Computed values

| formula | symmetry | system | method | remark | electron affinity [eV] |
|---|---|---|---|---|---|
| InGa3TeSe3 | No. 8 | atomically thin sheet, 1 layer | SCAN+rVV10 | doubtful | 4.2 |
| ZnTa2O6 | P42/mnm | (001) surface, 4.6 Å film | r2SCAN | - | 7.0 |
| AlTe | No. 12 | atomically thin sheet, 2 layers | vdW-DF-cx | - | 3.1 |
| VSiO3 (001) surface | No. 15 | 7.4 Å film | r2SCAN | not the ground state | 4.1 |
| In6Ga2TeSe7 | - | substitutional Hg on the In site (site 3 of 6) in a sheet, 1 in 12 | r2SCAN | - | 5.7 |
| Na5Cl4Br (110) surface | No. 12 | 15.1 Å film | HSE06 | - | 1.7 |
| Cd3SSeTe (010) surface | No. 9 | 7.5 Å film | PBEsol | - | 4.2 |
| SbSeCl | C2/m | sheet, 4 layers | r2SCAN+D3(BJ)-ATM | - | 4.9 |
| NaSe (11-20) surface | No. 194 | 9.3 Å film | r2SCAN | - | 3.2 |
| KNaZnO2 (001) surface | No. 15 | 6.7 Å film | r2SCAN | - | 1.8 |
| H2Cd2O3 | - | neutral O vacancy (6-fold site) in a sheet, 28-atom cell | PBEsol | - | 1.7 |
| Cd2GeSe4 (101) surface | No. 121 | 21.0 Å film | HSE06 | - | 4.2 |
| AgZnVO4 (100) surface | No. 82 | 7.6 Å film | PBEsol | - | 4.8 |
| LiAgSO4 (100) surface | No. 82 | 7.6 Å film | HSE06 | - | 3.2 |
| Pb5STe4 (11-20) surface | No. 166 | 9.0 Å film | HSEsol | - | 3.6 |
| In4GaP4Sb | Imm2 | (010) surface, 8.4 Å film | HSE06 | - | 3.8 |
| Ba2Nb2O7 (110) surface | No. 12 | 18.6 Å film | HISS+SOC | - | 1.5 |
| CaPS3 | - | Ge substituting for P in a sheet, 1 in 6 | PBEsol | doubtful: the cell's symmetry or starting geometry may have kept it from a lower structure | 6.5 |
| La2SnO5 (100) surface | No. 55 | 9.8 Å film | r2SCAN | - | 3.3 |
| YPdAs (100) surface | No. 62 | 3.5 Å film | r2SCAN | - | 2.3 |
| SrSbS2I (110) surface | No. 11 | 8.4 Å film | SOGGA | - | 3.9 |
| InAlS3 | No. 12 | atomically thin sheet, 1 layer | HISS+SOC | - | 4.9 |
| LiAlTe2 | I-42d | (110) surface, 15.7 Å film | HSE06 | - | 3.3 |
| LiBaGaP2 | C2/m | (100) surface, 21.6 Å film | MS1 | - | 2.4 |